{"formula": "4H-carborundum", "case": "carbon self-interstitial (Cᵢ), net spin 1 μB at charge +1 and 2 μB at charge 0", "xc": "r2SCAN", "remark": "the spin is unsure; such barriers missed their lab check, and real ones can be far lower", "Marcus barrier height for electron trapping at the defect with charge +1 [eV]": 0.62, "classical thermal barrier for hole capture from the 1D configuration-coordinate model, starting charge state 0 [eV]": 0.43, "Marcus barrier height for hole trapping at the defect with charge 0 [eV]": 0.32}
{"formula": "wet-etch step in which HF in water breaks the Si-N bond of the SiCN cluster model Si(CH₂SiH₃)(OH)₂-NHSiH₃", "case": "3 further explicit waters, etchant at 1 mol/L, associative path", "xc": "ωB97M-V/SMD//B3LYP-D4", "remark": "this method missed its lab check", "ΔE_el(separated reactants → reactant complex) [kJ mol⁻¹]": -32.7, "electronic energy of the first saddle point (Si–F bond formation) measured from the separated reactants [kJ mol⁻¹]": -15.9, "ΔE_elec of the intermediate (adduct) vs. separated reactants [kJ mol⁻¹]": -76.9, "E_el(TS2, Si–N cleavage) − E_el(separated reactants) [kJ mol⁻¹]": -72.8, "E_elec(PC) rel. to isolated reactants [kJ mol⁻¹]": -90.5}
{"formula": "the gas-phase dissociative electron attachment e⁻ + Si(nPr)F3 → SiF3⁻ + nPr", "xc": "ωB97M-V//ωB97X-D3(BJ)", "remark": "not checked against measurements", "thermochemical threshold at 0 K [eV]": 1.72}
{"formula": "Br⁻ + Mo(CO)₃⁺ ion-pair channel of gas-phase MoBr(CO)₃ under electron impact", "xc": "B2GP-PLYP-D3(BJ)//ωB97X-D3(BJ)", "remark": "not checked against measurements", "thermochemical threshold at 0 K [eV]": 8.01}
{"formula": "the gas-phase reaction Ti(NH2)2(NMe2)2 → Ti(NH2)2(NMe2) + NMe2", "xc": "a collision-limit estimate on r2SCAN-D4//PBE0-D3(BJ)", "remark": "not checked against measurements", "upper bound on log10(k∞/s⁻¹) at 200 °C": -14.6, "upper bound on log10(k∞/s⁻¹) at 300 °C": -8.6, "upper bound on log10(k∞/s⁻¹) at 400 °C": -4.5}
{"formula": "the reaction 5/4 [Al(N(CH3)2)3]2(g) + NiCp(NO)(g) + 1/10 H2(g) → NiAl(s) + 1/2 Al(N(CH3)2)3(g) + AlCp(g) + 3/5 HN(CH3)2(g) + 27/5 CH3NCH2(g) + NH3(g) + H2O(g)", "xc": "rev-vdW-DF2", "remark": "this method missed its lab check, putting depositions too far uphill", "ΔE_el for the reaction [eV]": 6.55, "free energy of reaction, ΔG_r, at 200 °C and a partial pressure of 1 bar for each gas [eV]": 0.20, "free energy of reaction, ΔG_r, at 300 °C and a partial pressure of 1 bar for each gas [eV]": -1.01, "free energy of reaction, ΔG_r, at 400 °C and a partial pressure of 1 bar for each gas [eV]": -2.21}
{"formula": "rearranged form of bare β-Si3N4(0001), after replacing 2.7 N per nm² by 3 F each", "case": "reaction N(surface) + 3/2 F2(g) → 3 F(surface) + 1/2 N2(g), 1.50 nm² cell", "xc": "HSE06//r2SCAN+rVV10", "remark": "not checked against measurements; a rebuilt layer, which a real surface needn't reach; its edge-sharing tetrahedra may be unusually reactive; this coverage is unstable against its neighbours, or a lower structure was missed", "mean differential reaction energy over the range from zero to this coverage [eV]": -14.87}
{"formula": "Ge(110):H (1 H per top Ge)", "case": "etch step (*Ge)(*GeH)2GeH + MeOH(g) → (*Ge)(*GeH)2Ge(OCH3) + H2(g) (MeOH replacing H), 1.36 nm² cell", "xc": "rev-vdW-DF2//r2SCAN+rVV10", "remark": "not checked against measurements", "reactant adsorption energy (negative if bound) [eV]": -0.22, "ΔE (separated reactants → separated products) [eV]": -0.23, "adsorbed product complex energy with respect to the isolated reactants [eV]": -0.27, "desorption energy E_des of the volatile product [eV]": 0.04}
{"formula": "surface-bound CH₃NH on silicon-terminated NiSi₂(111)", "xc": "RPBE//rev-vdW-DF2", "remark": "the same calculation in rev-vdW-DF2 missed its lab check", "formation energy referenced to gas-phase CH₄, NH₃ and H₂ [eV]": 0.69}
{"formula": "CCHCH₂CCCH₂CH₂CO adsorbate on Ir(211)", "xc": "optB88-vdW//rev-vdW-DF2", "remark": "the same calculation in rev-vdW-DF2 missed its lab check", "formation energy referenced to gas-phase CH₄, H₂O and H₂ [eV]": 6.59}
{"formula": "a-InGaZnO (In:Ga:Zn = 2:2:1)", "case": "Zn atom (bonded to 4 O at 1.90 to 2.01 Å), defect-free, quenched sample 2", "xc": "r2SCAN", "remark": "such values missed their lab check; a learned potential made the glass", "QCC C_Q for Zn-67 [MHz]": 25.5, "EFG asymmetry parameter η": 0.10}
{"formula": "non-crystalline Ga-Zn oxide of metal composition Ga:Zn = 1:1", "case": "Ga atom (neighbours O at 1.81, 1.84, 1.88 and 1.90 Å; nearest metal Zn at 3.03 Å; 4.19 Å from the defect) at an O vacancy (charge +1; the missing O was bonded to 2 Ga and 1 Zn; nearest metals Ga at 1.6 Å, Ga at 1.8 Å, Zn at 2.5 Å, Ga at 3.0 Å and Zn at 3.3 Å)", "xc": "LAK on r2SCAN geometries", "remark": "not checked against measurements; a learned potential made the glass; the isotropic part lacks core polarization; this form is never the stable one in HSE06", "isotropic average Tr(A)/3 of the ⁶⁹Ga hyperfine tensor [MHz]": 68.8, "⁶⁹Ga principal hyperfine coupling (smallest in magnitude) [MHz]": 63.9, "⁶⁹Ga hyperfine principal value (intermediate in magnitude) [MHz]": 64.3, "principal ⁶⁹Ga HFCC (largest in magnitude) [MHz]": 78.0}
{"formula": "monoclinic (P21/c) HfO2 with Ca on 9.38% of the cation sites and compensating vacancies on 4.69% of the O sites", "case": "stress-free, one quasi-random Hf29Ca3O61 cell", "xc": "LDA", "remark": "not checked against measurements", "smallest pseudocubic lattice constant [angstrom]": 5.091, "second-longest pseudocubic lattice parameter [angstrom]": 5.152, "longest edge of the pseudocubic cell [angstrom]": 5.235}
{"formula": "polar Pca2₁ phase of ZrO₂ with 12.5 cat.% Sn", "case": "stress-free, one quasi-random Zr28Sn4O64 cell", "xc": "r2SCAN+rVV10", "mean net Bader charge of Sn [e]": 2.59, "mean net Bader charge of Zr [e]": 2.69, "mean net Bader charge of O [e]": -1.34}
{"formula": "Si₄₀O₄₀N₁₈C₁₀H₁₄ model of amorphous SiOCN with 11 at.% hydrogen", "case": "reaction Si-O + NH3 → Si-NH2 + H-O of one molecule with one Si-O bond, at one 1.64 Å bond picked as typical, with the attacked Si bonded to 4 O, and the leaving O to 2 Si at an angle of 114° to the bond", "xc": "r2SCAN+rVV10", "remark": "not checked against measurements; the glass is a bond-switching model", "pre-reactive complex energy relative to the separated reactants (free molecule and empty glass) [eV]": -0.37}
{"formula": "Pt3Ge2", "sg": "Cmcm", "case": "r2SCAN structure, axes a < c < b", "xc": "HSE06", "(ρ₀λ)_a, constant mean free path [×10⁻¹⁶ Ω m²]": 9.07, "ρ₀λ product along b (constant mean free path approximation) [×10⁻¹⁶ Ω m²]": 16.4, "ρ₀λ product along c (constant mean free path approximation) [×10⁻¹⁶ Ω m²]": 16.7, "resistivity-mean free path product ρλ in the constant-λ approximation (from the orientationally averaged conductivity) [×10⁻¹⁶ Ω m²]": 13.0}
{"formula": "osmium (Os)", "sg": "P6₃/mmc, #194", "case": "Mo solute atom at an Os lattice site near the I2 SF on (0001)", "xc": "r2SCAN", "net atomic charge of Mo from Bader analysis, site nearest the fault plane [e]": 0.96, "distance between molybdenum and its closest atom, for Mo on the site nearest the fault plane [angstrom]": 2.685, "molybdenum Bader net charge away from the fault (bulk-like site) [e]": 0.98, "Mo nearest-neighbour distance far from the fault plane [angstrom]": 2.681, "relaxation volume far from the fault [Å^3]": 1.4}
{"formula": "m-hafnium(IV) oxide", "case": "interstitial copper atom (Cuᵢ), charge +2, spin 1/2, about Ci symmetry, nucleus: O with 1 Cu at 1.90 Å and 3 Hf at 2.14 to 2.20 Å, 1.9 Å from the atom with the most spin, mean of 2 alike", "xc": "DD-PBE0 on HSE06 geometries", "isotropic ¹⁷O HFCC [MHz]": -31.7, "uniaxial hyperfine constant b of the oxygen-17 nucleus (A∥ = a + 2b) [MHz]": -17.0, "C_Q(¹⁷O) [MHz]": -3.36, "net unpaired spin inside the atomic Voronoi polyhedron [electrons]": 0.093}
{"formula": "SiHMe3 adsorbed on bare TiN(100)", "case": "coverage 0.86 per nm², intact", "xc": "rev-vdW-DF2", "remark": "the same calculation in r2SCAN+rVV10 missed its lab check", "ΔE_ads (negative means binding) [eV]": -0.61}
{"formula": "the gas-phase reaction Cu(nacnac)2 → Cu(nacnac) + nacnac", "case": "nacnac: N,N'-dimethyl-2,4-pentanediiminato", "xc": "r2SCAN-D4//PBE0-D3(BJ)", "remark": "not checked against measurements", "bond-breaking enthalpy at 298 K [kJ mol⁻¹]": 270.9}
{"formula": "N vacancy near the interface of a Si₃N₄ layer on the polar faces of GaN", "case": "5.3 Å into the amorphous Si3N4 from interface 2, the N face, (000-1), of GaN against Si3N4, at a site bonded to 3 Si", "xc": "HSE06", "remark": "one site in one model; a metastable level; includes a wider rearrangement of the stack; the defect moves or rebonds away from this site; this method missed its lab check", "(+2/+1) charge transition level above the VBM of GaN [eV]": 1.14, "conduction band minimum of GaN minus the (+2/+1) charge transition level [eV]": 2.07, "+2/+1 CTL referenced to the VBM of amorphous Si₃N₄ [eV]": 0.71, "conduction band minimum of amorphous Si₃N₄ minus the (+2/+1) charge transition level [eV]": 3.74}
{"formula": "orthorhombic (Pca2_1) Hf₀.₅Zr₀.₅O₂(001) ferroelectric capacitor with Ir(111) electrodes at zero bias", "case": "8 cation planes thick, ordered alloy, fcc Ir strained to fit the film, abrupt single-domain model, polarization counted from cubic fluorite", "xc": "r2SCAN+rVV10", "remark": "not checked against measurements; the electrode is strained by up to 6.7%", "normal component of the electric field within the film (negative if directed against the polarisation) [MV/cm]": 0.6}
{"formula": "bare W(110)", "case": "reaction MoCp2H2 → C10H11Mo* + H* (by C-H scission; MoCp2H2 = bis(cyclopentadienyl)dihydridomolybdenum) at a full inhibitor layer of butanethiol (bound by BuSH → C4H9* + S* + ½ H2; 2.7 per nm²), 1.48 nm² cell, gas at 10 Pa", "xc": "transition-state theory on rev-vdW-DF2//r2SCAN+rVV10", "remark": "not checked against measurements; from a constrained structure, not a true saddle; the inhibitors move aside, over an unknown barrier; the top may be a constrained point on the way into the layer; with estimated vibrations", "log10 of net reaction events per site per second at 150 °C, disregarding competing reactions": -7.5, "log10 of net reaction events per site per second at 250 °C, disregarding competing reactions": -6.3, "log10 of net reaction events per site per second at 350 °C, disregarding competing reactions": -5.4}
{"formula": "TaC(100)-supported Ir_6 cluster (bare support)", "case": "unreacted with the surface", "xc": "r2SCAN+rVV10", "remark": "this method missed its lab check", "energy of the heaped or upright form less the flat-lying form [eV]": -0.27}
{"formula": "La-doped antipolar orthorhombic Pbca ZrO₂ with 12.5% La on the cation sites and 3.12% charge-compensating O vacancies on the O sites", "case": "stress-free, one quasi-random Zr28La4O62 cell", "xc": "HSE06 on r2SCAN+rVV10 geometries", "remark": "not checked against measurements; the polar phase is strongly distorted", "relative energy with respect to the ferroelectric Pca2_1 phase [meV per formula unit]": 6.5}
{"formula": "zinc-blende gallium(III) antimonide", "case": "fluorine dopant on an antimony site (FSb), neutral, F relaxed off the site, like an interstitial beside a vacancy", "xc": "PBEsol (partly with r2SCAN force constants) + T-matrix and Boltzmann transport", "remark": "the same calculation in r2SCAN missed its lab check; from a small supercell, whose images affect the defect strongly; the host's gap nearly or wholly closes in this functional; sensitive to a small gap between the defect's levels", "defect density required to reduce the lattice thermal conductivity by 10% at 300 K [cm^-3]": 2.1e+18, "defect density required to reduce the lattice thermal conductivity by 50% at 300 K [cm^-3]": 3.7e+19}
{"formula": "Cu₃Al", "sg": "Pmmn, #59", "case": "unsupported (100) film with a thickness of 0.21 nm, made, with the a axis shorter than b, 1 atomic layer, 300 K, current along [001]", "xc": "PBEsol on rescaled r2SCAN geometries", "remark": "not checked against measurements", "width-normalised Sharvin conductance G_Sh/W [G₀/nm]": 4.21, "area-specific ballistic conductance G_bal/A [×10¹⁵ S/m²]": 1.56, "ballistic G/A as a fraction of the bulk value": 1.63, "conductivity relative to bulk at the same constant relaxation time": 1.95}
{"formula": "HfF₄(100) surface", "case": "reaction Hf(CH3COO)3* + F* → Hf vacancy + HfF(CH3COO)3(g) at a top Hf atom (originally bonded to 6 F), 1.52 nm² cell", "xc": "r2SCAN+rVV10", "remark": "not checked against measurements", "desorption energy (E_des) of the etch product [eV]": 5.48}
{"formula": "bare Mo(110) surface", "case": "Zr atom (bonded to 3 N and 5 C) of intact adsorbed ZrCp(NMe2)3, coverage 0.89 per nm²", "xc": "r2SCAN+rVV10", "bond distance R(Zr–N) [angstrom]": 2.24, "shortest Zr-C bond distance [angstrom]": 2.63, "d_max(Zr–C) [angstrom]": 2.65, "vertical offset Δz from the highest non-H atom of the pre-adsorption surface [angstrom]": 2.9}
{"formula": "loss of one H atom from adsorbed CH₂CHCH₂O to the Rh(111) surface, leaving CH₂CHCHO* and H*", "xc": "harmonic transition-state theory on RPBE//rev-vdW-DF2", "log10 of the rate constant of the forward reaction in s⁻¹ at 200 °C": 11.7, "log10 of the rate constant of the forward reaction in s⁻¹ at 300 °C": 11.9, "log10 of the rate constant of the forward reaction in s⁻¹ at 400 °C": 12.1, "log10 of the backward rate constant in site⁻¹ s⁻¹ at 300 °C and unit coverages": 6.1}
{"formula": "pristine (101) facet of anatase TiO₂", "case": "surface Ti atom (bonded to 5 O, and to Cl of the adsorbate; 0.6 Å below the adsorbate-free surface's top heavy atom) beside the adsorbed product of the step MoO2Cl2 → MoO2Cl* + Cl*, coverage 0.86 per nm²", "xc": "r2SCAN+rVV10", "remark": "the product may have lower forms", "shortest Ti-O bond distance [angstrom]": 1.88, "d_max(Ti–O) [angstrom]": 2.24, "d(Ti–Cl_ads) [angstrom]": 2.25}
{"formula": "amorphous SiO2 with 4.1 OH per nm²", "case": "reaction O-[C5H13O2Si]* + Hf(NMe2)4 → O-Hf(NMe2)3* + [C5H13O2Si]NMe2 (Hf(NMe2)4 = tetrakis(dimethylamido)hafnium) at a full inhibitor layer of trimethoxy(propyl)silane (bound by Si(nPr)(OMe)3 + H* → SiC5H13O2* + CH4O; 2.8 per nm²), less one molecule per cell,, 1.45 nm² cell", "xc": "ωB97M-V//r2SCAN+rVV10", "remark": "not checked against measurements; one patch of a glass that a learned potential made; the slab has a lower form", "reaction energy from the separated reactants to the adsorbed products [eV]": -0.49, "ΔE_rxn (separated reactants → separated products) [eV]": -0.62}